Calculated properties

We ran DFT (PBEsol) on the (111) Ta surface [Im3̄m, #229] (4.7 Å thin film) and found that its ⟨dNN⟩ is 2.598 angstrom, its extent of the slab's atomic coordinates along the surface normal is 3.323 angstrom and its shortest interatomic distance d_min is 2.542 angstrom.